Simulation summary

Within PET-MAD-S 1.6 (machine-learned potential), Y₃Si₆N₁₁ [P4bm] is found to have a mean atomic volume of 11.9 A^3/atom. Within GGA-PBE, TiSi3Ge4 [P-43m] is found to have a frequency of the lowest Γ-point optical mode (negative values denote imaginary frequencies) of 76.90 cm⁻¹. Within r²SCAN, ScGe₂SbTe₅ [P3m1] is found to have a harmonic average of the effective mass of holes over crystal directions of 0.116 m_0. alpha-lithium aluminium oxide (+2.4% uniaxial strain along [1-100]) was studied in vdW-DF-C09, where its E_strained − E_unstrained equals 5.204 meV/atom and its tension-positive uniaxial stress equals 8.274 GPa. Th₂AsO₂I [P4mm] was studied in r²SCAN, where its c33 equals 28.07 GPa, its c44 equals 26.53 GPa, its isotropic Poisson ratio (VRH) equals 0.177, its polycrystalline longitudinal sound velocity equals 3.210 km/s, its isotropic aggregate VS equals 2.010 km/s and its Debye temperature ΘD from the average sound velocity equals 232.1 K. WMoS₃Se [P3m1] (+6.75% shear strain between [1-100] and [11-20]) was studied in PBE+D3(BJ), where its average nearest-neighbour interatomic distance equals 2.401 Å, its shortest Se nearest-neighbour distance equals 2.495 Å and its maximum first-shell bond length around selenium equals 2.543 Å. Co6GeSi5 [Pmm2] (-1.5% uniaxial strain along [001]) was studied in GGA-PBE, where its magnetic moment equals 0.23 μB per atom. Within GGA-PBEsol, IrCuAl₆ [P6̄m2] is found to have a ΔEf of -0.29 eV per atom.